Computed values

[DFT-PBEsol] GdOH in R-3m, -1.5% biaxial strain in the (0001) plane (remark: doubtful): electron band mass = 3.34 m_0
[DFT-PBEsol] tetragonal YNbO4 in I41/a, -1% biaxial strain in the (001) plane: electron band mass = 2.15 m_0
[OFR2] MgYNO in Pca21, on the lattice of MgLaNO: electron band mass = 0.38 m_0
[DFT-r2SCAN] CsRb3S2 in P-4m2: electron band mass = 0.36 m_0
[DFT-PBEsol] PbBF5 in Pmn21: electron band mass = 1.58 m_0
[DFT-HSE06] Ba3MoO6 in C2/m, +2.25% shear strain between [100] and [010]: electron band mass = 0.80 m_0
[DFT-PBEsol] Zn2Sb2O7 in C2/m, -1.2% uniaxial strain along [001]: electron band mass = 0.26 m_0
[WC] K2O in P42/mnm: electron band mass = 0.38 m_0
[DFT-r2SCAN] Li2SnF6 in P321: electron band mass = 0.77 m_0
[mTASK] AuTlBr4 in C2/m: electron band mass = 0.67 m_0
[DFT-PBEsol] CsCaP in P4/nmm: electron band mass = 0.52 m_0
[r2SCAN+D3(BJ)] NbOI3 in C2 (remark: doubtful): electron band mass = 4.06 m_0
[MS-B86bl] YHBrI in P-3m1: electron band mass = 0.97 m_0
[r2SCAN+D3(BJ)] C4H5N3Se5 in P-1 (remark: doubtful): electron band mass = 1.73 m_0
[DFT-r2SCAN] Sc3GaAl2N6 in Cm, +0.8% uniaxial strain along [001]: electron band mass = 0.80 m_0
[BLYP] PbGe3SSe3 in Cm: electron band mass = 0.34 m_0
[DFT-r2SCAN] Sc2In2Al3N7 in Cm, -2.4% uniaxial strain along [010]: electron band mass = 0.87 m_0
[DFT-r2SCAN] Ta4Ir5P5 in I-4, at 2 GPa: electron band mass = 0.37 m_0
[MS1] Cd3HfSe2Br6 in P21/c (remark: doubtful): electron band mass = 0.88 m_0
[DFT-PBEsol] Cs2PbHgCl6 in Fm-3m, -3.6% uniaxial strain along [111], other dimensions held (remark: doubtful): electron band mass = 0.26 m_0
[DFT-r2SCAN] CdHgZn6Te8 in Cm, +3% uniaxial strain along [010]: electron band mass = 0.10 m_0
[DFT-PBEsol] InF in Fm-3m: electron band mass = 0.14 m_0
[r2SCAN+D3(BJ)] C12H8AgN5Se3 in C2 (remark: doubtful): electron band mass = 0.73 m_0
[TASK] Rb4Te3Se in Pm: electron band mass = 1.56 m_0